DFT results

crystal  functional  remark  kex,down per path (T = 400 °C) [s⁻¹]
single Cu adatom at an A-type step on Cu(111) with 50% W in the edge row, at every other site  transition-state theory on r2SCAN+rVV10 with PBEsol's prefactor  this method missed its lab check on barriers; the slab's magnetism may be an artefact; the added element's arrangement is assumed; the prefactor is assumed, and may be tenfold off; only a scale, as the barrier is under 3 kT  1.8e+11